First-principles data

We ran vdW-DF-C09 on a sheet of CrPCl and found that its maximum atom-resolved spin moment is 2.451 μB.

We ran DFT-PBE on a free-standing 2D crystal of VTe2 (vanadium(IV) telluride) (bilayer, 180° twist, Te on top of V) and found that its maximum atom-resolved spin moment is 0.942 μB.

When a free-standing 2D crystal of NiClBr (bilayer, 180° twist, Cl on top of Ni) is calculated with PBEsol+U, the maximum atom-resolved spin moment is 1.631 μB.

We ran PBE+D3(BJ) on a free-standing 2D crystal of MnBi2Te4 (manganese bismuth telluride) and found that its maximum atom-resolved spin moment is 4.171 μB.

We ran DFT-PBE on trigonal GdScO3 (gadolinium scandium oxide) (P-3m1) ((4,4) superlattice) and found that its maximum atom-resolved spin moment is 6.743 μB.